DFT results

Crystal & System & Theory & Remark & IR intensity per cell from the dynamic dipole normal to the surface [km/mol] \\
\hline
bare Si(001) slab with the (2×1) reconstruction & band of the bend of SiH bonded to C and two Si (mixed with the skeletal bend at C bonded to four Si; antisymmetric Si-C stretch of C bonded to four Si; the lower in wavenumber of 2 such; 2 modes per cell) at the reacting site after the step SiH2Cl2(g) → SiHCl2* + H* (at the two atoms of one dimer (bare Si and bare C)), slab model with a cell area of 2.4 nm² & rev-vdW-DF2 & not checked against measurements; the product may have lower forms; less sure, as it couples to atoms that were held & 0.0 \\